Simulation summary

Crystal & Space group & Case & Method & Remark & Highest phonon wavenumber at q = 0 (without LO–TO splitting) [cm⁻¹] \\
\hline
VNb2 & P-3m1 & - & PET-OMat-S (machine-learned potential) & without LO-TO splitting & 177 \\
Li$_2$NaTaS$_4$ & P-42m & biaxial ε$_∥$ = +3%, (001) plane & r2SCAN & without LO-TO splitting & 441 \\
NaAcSbH & P-6m2 & +2% uniaxial deformation along [0001] & r2SCAN & without LO-TO splitting & 798 \\
ScHf$_2$B$_6$ & P6/mmm & - & r2SCAN & without LO-TO splitting & 829 \\
In$_6$P$_2$AsSb$_3$ & P3m1 & - & r2SCAN & without LO-TO splitting & 310 \\
MoNi & Pmma & same cell size and shape as MoPt & EAM (force field) & without LO-TO splitting & 159 \\
Cd2Zn2SSe3 & R3m & - & optPBE-vdW & without LO-TO splitting & 271 \\
In$_2$SnF$_4$ & I4/mmm & same cell size and shape as In$_2$PbF$_4$ & r²SCAN+rVV10 & without LO-TO splitting & 328 \\
Sb3ScSe2S2Te2 & Cm & - & r²SCAN+D3(BJ) & without LO-TO splitting & 272 \\
YGa & Cmcm & - & PBEsol & without LO-TO splitting & 205 \\
PdNiSi$_2$ & P4/mmm & - & PBEsol & doubtful: it relaxed to a cell whose proportions differ from the given one's by over 8%; without LO-TO splitting & 357 \\
InGaS2 & P21/m & +0.8% biaxial strain in the (010) plane & LDA & without LO-TO splitting & 423 \\
Ca$_3$Zn$_2$Ga & P4/mmm & biaxial ε$_∥$ = -1%, (100) plane & PET-OMAD-S (machine-learned potential) & without LO-TO splitting & 182 \\
SrPb$_4$Se$_5$ & Immm & - & r2SCAN & without LO-TO splitting & 156 \\
HfMo5Ge2 & P-4m2 & - & HSE06 & without LO-TO splitting & 317 \\
Li2TiF6 & P-31m & +3.38% shear strain between [0001] and [1-100] & r2SCAN & without LO-TO splitting & 606 \\
Ni5Al2 & R-3m & - & r2SCAN & without LO-TO splitting & 371 \\
Rh$_2$PtGa & P4/mmm & same cell size and shape as Rh$_2$PtSn & r2SCAN & without LO-TO splitting & 172 \\
A15 V$_3$Ir & - & biaxial ε$_∥$ = +3.6%, (111) plane & PBEsol & without LO-TO splitting & 310 \\
Sr$_2$CdAu & Amm2 & - & PBEsol & without LO-TO splitting & 132 \\
CaLaAsS & R3m & - & PBEsol & without LO-TO splitting & 217 \\
Si$_5$C$_3$Ge$_2$ & I-4m2 & biaxial ε$_∥$ = -0.8%, (001) plane & PBEsol & without LO-TO splitting & 729 \\
MgLaNi$_2$Zn$_2$ & P-3m1 & - & r2SCAN & without LO-TO splitting & 275 \\
Be2Hg4TeSe5 & Cm & -4.5% biaxial strain in the (001) plane, other dimensions held & PET-OMAD-S+D3(BJ) (machine-learned potential) & without LO-TO splitting & 596 \\
In$_4$NAs$_3$ & Pmm2 & same cell size and shape as In$_4$NP$_3$ & r2SCAN & without LO-TO splitting & 520 \\
cubic double perovskite strontium aluminum tantalate & - & under 8 GPa & PBEsol & without LO-TO splitting & 907 \\
Sc$_2$CdGa & Fm-3m & same cell size and shape as Sc$_2$ZnGa & LDA & without LO-TO splitting & 264 \\
Zn₄SSeTe₂ & Cm, #8 & uniaxially strained by -1.5% along [010] & PBEsol & without LO-TO splitting & 300 \\
Ba$_2$InPO$_6$ & Fm-3m & biaxial ε$_∥$ = +1.5%, (001) plane & PET-OMat-S (machine-learned potential) & without LO-TO splitting & 671 \\
Mo3PtS7Te & P3m1 & - & HSE06+D3(BJ) & without LO-TO splitting & 489 \\
KNa2Au3P2 & R-3m & +1.5% shear strain between [1-100] and [0001] & r2SCAN & without LO-TO splitting & 358 \\
Tl$_2$VF$_6$ & Fm-3m & +0.8% uniaxial deformation along [111] & r2SCAN & doubtful: the cells may be in different spin or electronic states, so their differences needn't come from the stated change; without LO-TO splitting & 594 \\